Simulation summary

formula & symmetry & system & theory & remark & result \\
\hline
Rb2LiAs & Cmcm & (010) surface, 8.2 Å film & hybrid DFT (HSE06) & - & calculated E_g 0.25 eV \\
Pt3Ni5 & Cmmm & Co substituting for Pt (next to 8 Ni and 4 Pt), 1 in 12 & DFT (r2SCAN) & - & ΔE_sub 0.02 eV \\
yttrium gold copper silicide (Y2AuCuSi2) & P-6m2, no. 187 & (11-20)-oriented surface, 8.3-Å-thick slab & DFT-PBEsol & - & work function φ 3.92 eV \\
ordered Mg0.5Zn0.5Ni2 & F-43m, no. 216 & Ga atom occupying a Zn lattice site, 1 of 4 replaced & DFT (r2SCAN) & - & ΔE_sub -0.23 eV \\
Co-Ni-Cu compound Co6NiCu3 & P3m1, no. 156 & - & EAM (force field) & - & single-crystal elastic constant C44 54.61 GPa; ν_VRH 0.319 \\
eta-Mn3N2 & I4/mmm, no. 139 & (101)-oriented surface, 8.2-Å-thick slab & DFT (r2SCAN) & not the ground state & average nearest-neighbor distance 1.958 angstrom; extent of the slab's atomic coordinates along the surface normal 7.375 angstrom; shortest interatomic distance d_min 1.903 angstrom \\
BeZn4S3Te2 & R3m & (11-20) surface, 5.9 Å film & HSE12s & - & calculated E_g 2.50 eV \\
gallium vanadium oxide (GaVO4) & C2/m, no. 12 & (001)-oriented surface, 18.6-Å-thick slab & r2SCAN+D3(BJ)-ATM & - & γ_surf 0.56 J/m^2 \\